{"formula": "AuLi3H", "sg": "Pm-3m, no. 221", "xc": "anisotropic Eliashberg theory in PBEsol", "critical temperature within the anisotropic Migdal–Eliashberg formalism [K]": 1.0}
{"formula": "A15 Mo3Os", "sg": "Pm-3n", "xc": "anisotropic Eliashberg theory in PBEsol", "critical temperature within the anisotropic Migdal–Eliashberg formalism [K]": 16.6, "expt.": "superconducting temperature = 13.1 K (A15)"}
{"formula": "Ni2PtSi", "sg": "I4/mcm", "xc": "anisotropic Eliashberg theory in PBEsol", "critical temperature within the anisotropic Migdal–Eliashberg formalism [K]": 0.0}
{"formula": "Au5Ca", "sg": "F-43m, no. 216", "xc": "anisotropic Eliashberg theory in PBEsol", "critical temperature within the anisotropic Migdal–Eliashberg formalism [K]": 0.2, "expt.": "superconducting temperature = 0.38 K (AuBe5 type)"}
{"formula": "antifluorite diiridium phosphide", "xc": "anisotropic Eliashberg theory in PBEsol", "critical temperature within the anisotropic Migdal–Eliashberg formalism [K]": 0.0}
{"formula": "OsTi2", "sg": "I4/mmm, no. 139", "xc": "anisotropic Eliashberg theory in PBEsol", "critical temperature within the anisotropic Migdal–Eliashberg formalism [K]": 0.8}
{"formula": "Au2Pd", "sg": "Immm, no. 71", "xc": "anisotropic Eliashberg theory in PBEsol", "critical temperature within the anisotropic Migdal–Eliashberg formalism [K]": 0.0}
{"formula": "Rh6ThYH2", "sg": "Fm-3m, no. 225", "xc": "anisotropic Eliashberg theory in PBEsol", "critical temperature within the anisotropic Migdal–Eliashberg formalism [K]": 0.8}